## 2H-AuAlO₂ (space group P6₃/mmc)
r2SCAN results
mean lattice thermal conductivity at 300 K: 38.43 W/(m K)
lattice thermal conductivity across the c axis at 300 K: 40.74 W/(m K)
lattice thermal conductivity along the c axis at 300 K: 33.80 W/(m K)
mean lattice thermal conductivity at 300 K with a single isotope of each element: 38.47 W/(m K)

## HfSnGe₂O₈ (space group C2/m)
PBEsol results
remark: doubtful: two programs disagree under PBEsol
mean lattice thermal conductivity at 300 K: 16.04 W/(m K)